DFT results

ordered Sc0.5In0.5N (R-3m, no. 166), (10-10)-oriented surface, film 4.7 angstroms in thickness by PBEsol => mean nearest-neighbour (NN) spacing 2.093 Å, height difference between the highest and lowest nuclei in the film 4.873 Å, shortest interatomic contact 1.980 Å
HfTi2N3 (P-3m1), C substituting for N (next to 6 Ti), 1 in 12 by r2SCAN+rVV10+SOC => DOS within ~0.4 eV of EF 0.338 states/eV per atom
ZnBeO2 (P3m1, no. 156), (11-20)-oriented surface, film 5.9 angstroms in thickness by LDA => specific surface energy 1.2 J/m2
SnGeSi2O8 (C2) by PBEsol => average electron effective mass 0.60 mₑ